Simulation summary

formula, symmetry, system, theory, result
RhPtCuAl₃, P4mm, -, PW91, density of states within about 0.2 eV of the Fermi energy 0.350 states/eV per atom
wurtzite MgSe, P6₃mc, (0001)-plane biaxial strain: +1%, PBEsol, harmonic mean of the directional hole effective masses 0.467 m₀; energy relative to the unstrained structure 1.125 meV per atom; mean in-plane stress σ∥ (positive = tensile) 0.708 GPa